| compound | space group | functional | linear dichroism of the O K edge [Mb] | depth of the O K edge's first peak under the conduction band by the Bethe-Salpeter equation [eV] |
|---|---|---|---|---|
| hexagonal OF9P | P63 | BSE on r²SCAN | 16.30 | 4.3 |
| Na2(H2O2)(PF6)2 | P-1 | BSE on r²SCAN | 18.17 | 8.7 |
| Na2O2 | P63/mmc | BSE on r²SCAN | 16.24 | 4.7 |